Relaxed structures from a DFT study of a free-standing (10-11) film of 6 cation layers cut from hexagonal (P-3m1) La2O3; indexed on a 3.9 × 3.9 × 6.1 Å cell, 2×1 cell, with 5 H2O taken up on each face per 55 Å² cell

They can include metastable forms, forms that only their symmetry keeps from distorting, and reference structures, such as a clean host or a free molecule. Many lattices were held, and may come from another functional. Learned potentials proposed many of the starting structures, and made any amorphous part.

A film (20 H, 24 La and 46 O atoms), relaxed in r2SCAN+rVV10:
90
Lattice="7.8549 0 0 1.9637 6.9654 0 0 0 36.3" pbc="T T F"
H 4.002 0.206 7.007
H 7.824 0.814 7.325
H 1.774 4.372 7.848
O 3.987 0.058 7.957
H 4.268 3.571 8.063
O 1.993 5.262 8.136
O 7.81 1.015 8.269
H 7.528 2.756 8.307
O 7.328 3.728 8.44
H 6.316 3.814 8.434
O 4.785 4.04 8.725
La 3.884 6.376 9.206
La 7.975 6.393 9.235
H 5.721 2.373 9.805
H 1.907 2.425 9.869
H 7.691 3.771 10.121
H 4.162 3.829 10.179
O 1.974 1.652 10.441
O 5.871 1.664 10.453
O 5.878 6.406 10.739
O 1.969 6.484 10.822
O 3.887 3.934 11.141
O 7.883 3.991 11.063
La 3.915 1.511 11.932
La 7.849 1.558 11.966
La 5.879 4.782 12.443
La 1.969 4.785 12.465
O 1.953 2.311 13.567
O 5.886 2.304 13.573
O 1.96 6.922 13.674
O 5.884 6.903 13.654
O 3.925 4.806 13.836
O 7.848 4.79 13.815
La 3.925 6.89 14.986
La 7.847 6.884 14.976
La 3.931 3.075 15.386
La 7.853 3.074 15.39
O 3.928 5.17 16.623
O 7.856 5.169 16.617
O 3.93 0.618 16.689
O 7.853 0.619 16.697
O 1.965 3.054 16.686
O 5.89 3.057 16.689
La 1.964 5.206 17.91
La 5.891 5.207 17.913
La 1.968 1.4 18.391
La 5.897 1.399 18.388
O 1.967 3.553 19.615
O 5.897 3.55 19.612
O 3.936 5.989 19.603
O 7.859 5.99 19.612
O 3.932 1.438 19.684
O 7.86 1.436 19.679
La 3.934 3.531 20.912
La 7.857 3.529 20.916
La 1.961 6.68 21.315
La 5.894 6.686 21.324
O 3.929 1.814 22.486
O 7.851 1.798 22.465
O 3.927 6.646 22.626
O 7.857 6.666 22.647
O 1.967 4.292 22.734
O 5.889 4.299 22.727
La 1.953 1.817 23.837
La 5.898 1.821 23.859
La 3.927 5.044 24.335
La 7.862 5.091 24.369
O 3.892 2.61 25.238
O 7.889 2.668 25.161
O 1.952 0.118 25.478
O 5.898 0.196 25.562
O 5.905 4.936 25.848
O 1.947 4.95 25.86
H 7.614 2.774 26.122
H 4.084 2.831 26.18
H 2.014 4.177 26.432
H 6.054 4.227 26.496
La 3.801 0.208 27.066
La 7.892 0.226 27.095
O 6.989 2.562 27.576
H 5.459 2.788 27.866
O 4.446 2.874 27.861
H 4.246 3.846 27.994
O 3.965 5.587 28.032
O 1.927 1.34 28.165
H 7.506 3.031 28.238
O 7.789 6.543 28.343
H 2.146 2.229 28.453
H 3.951 5.788 28.975
H 7.773 6.395 29.293

A film (20 H, 24 La and 46 O atoms), relaxed in r2SCAN+rVV10:
90
Lattice="7.8549 0 0 1.9637 6.9654 0 0 0 36.2" pbc="T T F"
H 4.018 0.183 6.983
H 7.841 0.792 7.302
H 1.784 4.352 7.829
O 4.002 0.039 7.933
H 4.283 3.552 8.038
O 2.008 5.239 8.119
O 7.828 0.994 8.244
H 7.546 2.733 8.281
O 7.347 3.705 8.412
H 6.335 3.791 8.406
O 4.803 4.019 8.7
La 3.899 6.357 9.183
La 7.99 6.375 9.213
H 1.923 2.408 9.842
H 5.735 2.358 9.78
H 7.708 3.753 10.093
H 4.177 3.811 10.153
O 1.989 1.636 10.415
O 5.886 1.65 10.428
O 5.894 6.39 10.714
O 1.984 6.469 10.799
O 7.899 3.978 11.035
O 3.902 3.919 11.114
La 3.929 1.496 11.906
La 7.865 1.542 11.941
La 1.984 4.769 12.439
La 5.893 4.765 12.416
O 1.967 2.295 13.54
O 5.901 2.287 13.55
O 5.898 6.886 13.627
O 1.975 6.907 13.65
O 3.939 4.788 13.811
O 7.862 4.772 13.786
La 7.86 6.866 14.95
La 3.94 6.871 14.961
La 3.943 3.057 15.362
La 7.864 3.055 15.36
O 7.866 5.146 16.583
O 3.941 5.152 16.599
O 3.944 0.597 16.657
O 7.864 0.595 16.678
O 1.975 3.033 16.658
O 5.903 3.038 16.665
La 1.971 5.188 17.882
La 5.906 5.189 17.883
La 1.973 1.382 18.365
La 5.906 1.382 18.366
O 3.939 1.414 19.649
O 1.976 3.534 19.59
O 5.902 3.541 19.596
O 3.936 5.972 19.59
O 7.873 5.969 19.559
O 7.868 1.424 19.66
La 3.935 3.51 20.892
La 7.868 3.521 20.885
La 1.981 6.662 21.292
La 5.897 6.653 21.287
O 3.93 1.765 22.43
O 7.86 1.794 22.446
O 3.937 6.642 22.622
O 7.867 6.605 22.584
O 1.983 4.26 22.714
O 5.894 4.263 22.723
La 1.976 1.826 23.808
La 5.896 1.792 23.781
La 7.911 5.02 24.342
La 4.002 5.09 24.364
O 3.953 2.657 25.104
O 7.863 2.574 25.248
O 5.946 0.094 25.404
O 2.05 0.208 25.505
O 5.954 4.942 25.888
O 2.033 4.957 25.885
H 7.302 2.705 26.05
H 3.733 2.821 26.065
H 5.875 4.134 26.43
H 2.195 4.21 26.489
La 7.896 0.314 26.997
La 4.089 0.381 26.981
O 6.089 2.172 27.224
O 3.172 2.679 27.601
H 6.11 2.466 28.141
H 8.198 3.158 28.124
H 3.721 3.285 28.108
H 1.8 2.532 28.165
O 7.929 6.425 28.287
O 4.047 6.63 28.26
O 0.809 2.362 28.4
H 7.922 5.801 29.015
H 4.019 6.717 29.217

A film (20 H, 24 La and 46 O atoms), relaxed in r2SCAN+rVV10:
90
Lattice="7.8549 0 0 1.9637 6.9654 0 0 0 36.5" pbc="T T F"
H 2.982 4.675 7.011
H 7.73 0.359 7.307
O 3.166 4.291 7.874
H 3.831 1.174 7.963
O 7.74 0.055 8.218
O 3.831 0.243 8.209
H 2.221 4.1 8.253
H 8.159 3.367 8.413
H 5.465 4.094 8.38
O 8.734 3.96 8.908
O 5.712 4.492 9.222
La 7.686 6.242 9.473
La 3.9 6.303 9.492
H 1.791 2.399 9.987
H 5.921 2.475 10.037
H 8.112 3.803 10.419
H 4.491 3.917 10.406
O 1.908 1.644 10.592
O 5.825 1.668 10.574
O 1.879 6.397 10.961
O 5.853 6.514 11.081
O 3.915 4.044 11.2
O 7.834 3.944 11.367
La 7.784 1.515 12.099
La 3.88 1.591 12.134
La 1.956 4.78 12.659
La 5.894 4.814 12.688
O 5.894 2.341 13.741
O 1.948 2.348 13.757
O 1.961 6.929 13.846
O 3.92 0.003 13.89
O 3.928 4.809 14.02
O 7.857 4.842 14.039
La 3.915 6.907 15.177
La 7.856 6.919 15.182
La 3.924 3.083 15.586
La 7.859 3.096 15.574
O 3.925 5.179 16.809
O 7.853 5.192 16.818
O 3.92 0.639 16.911
O 7.86 0.631 16.881
O 1.961 3.071 16.879
O 5.892 3.063 16.872
La 1.963 5.223 18.104
La 5.888 5.222 18.104
La 1.965 1.415 18.587
La 5.886 1.414 18.586
O 1.962 3.571 19.811
O 5.89 3.565 19.804
O 3.93 6.006 19.792
O 7.848 6.008 19.809
O 7.852 1.449 19.872
O 3.927 1.457 19.886
La 3.928 3.546 21.109
La 7.85 3.542 21.11
La 1.961 6.693 21.508
La 5.896 6.7 21.518
O 3.93 1.827 22.683
O 7.853 1.809 22.659
O 3.927 6.655 22.819
O 7.858 6.678 22.842
O 1.968 4.302 22.928
O 5.893 4.309 22.92
La 1.953 1.827 24.032
La 5.899 1.832 24.054
La 3.928 5.055 24.529
La 7.863 5.101 24.562
O 3.892 2.62 25.433
O 7.89 2.677 25.357
O 1.953 0.127 25.672
O 5.898 0.206 25.756
O 5.907 4.945 26.041
O 1.948 4.96 26.053
H 7.617 2.784 26.318
H 4.086 2.841 26.376
H 2.015 4.187 26.625
H 6.056 4.237 26.69
La 3.804 0.218 27.259
La 7.893 0.236 27.289
O 6.993 2.571 27.775
H 5.463 2.798 28.063
O 4.45 2.884 28.056
H 4.25 3.855 28.189
O 3.967 5.597 28.226
O 1.93 1.352 28.353
H 7.511 3.037 28.439
O 7.791 6.553 28.539
H 2.151 2.241 28.642
H 3.954 5.798 29.169
H 7.776 6.405 29.489
